Computed values

r²SCAN+SOC predicts that the (110) surface of TiNb2 (I4/mmm) (11.5 Å film) has an electron work function of 4.58 eV. DFT (r2SCAN) predicts that the (110) facet of Hf₄ZrC₅ (I4/mmm) (9.2 Å thick) has an electron work function of 4.02 eV. hybrid DFT (HSE06) predicts that a slab model of the (100) surface of FeRh₂Ge (~8 Å thick, indexed on the ordered crystal's axes, outermost Fe replaced by Ru) (remark: doubtful) has an electron work function of 4.64 eV. MS-PBEl predicts that the (001) facet of RuRh₂ (I4/mmm) (5.7 Å thick) has an electron work function of 4.61 eV. hybrid DFT (HSE06) gives a slab model of the (110) surface of MgHfZrAg (about 9 Å thick, with gold in place of the outermost silver) an electron work function of 3.75 eV. AM05 predicts that the (10-11) facet of Cu₃Al₂ (R-3m) (9.3 Å thick) has an electron work function of 4.15 eV. DFT (r2SCAN) predicts that the (010) facet of Mg₅Rh₆Bi (Cmmm) (13.2 Å thick) has an electron work function of 4.29 eV. HLE17 gives Bi replacing Ca (Bi_Ca) in a sheet of CaMgSbI (sublattice concentration 1/8) (remark: doubtful) an electron work function of 5.33 eV. vdW-DF2 predicts that the (110) facet of Ti₂WCu (P4/mmm) (4.5 Å thick) has an electron work function of 3.89 eV. r²SCAN+SOC gives the (110) surface of V3Au2 (I4/mmm) (8.6 Å film) an electron work function of 4.71 eV. DFT (PBEsol) gives a slab model of the (110) surface of Sc₅GeS₄ (film thickness ~12 Å, {210}-oriented with respect to the parent cubic axes, In in place of the outermost Sc) an electron work function of 4.37 eV. HSE12s predicts that a slab model of the (101) surface of La₂PdGa₁₀ (~13 Å thick, indexed on the ordered crystal's axes, outermost Ga replaced by Ge) has an electron work function of 4.16 eV. v2-sregTM gives the (001) facet of PdAsS (P2₁3) (5.9 Å thick) an electron work function of 5.13 eV. hybrid DFT (HSE06) predicts that the (110) facet of Ca₅Ag (P4/mmm) (5.3 Å thick) has an electron work function of 2.67 eV. HISS gives the (110) facet of FeIr₂Ni₈ (C2/m) (10.3 Å thick) (remark: doubtful) an electron work function of 4.41 eV. DFT (r2SCAN) predicts that the (11-20) surface of Y3Sb2Se (P-3m1) (4.2 Å film) has an electron work function of 3.27 eV.